DFT results

[r2SCAN+rVV10] Al4 Cu2 Ti3 in C2/m: atomic volume = 14.9 Å³ per atom
[PET-MAD-S 1.6 (machine-learned potential)] Sc2Cu2Sn in P4/mbm: atomic volume = 17.9 Å³ per atom
[r2SCAN+D3(BJ)-ATM] PtCu3 in R-3m: atomic volume = 12.6 Å³ per atom
[rev-vdW-DF2] Si1 Te1 in Cmc21: atomic volume = 28.8 Å³ per atom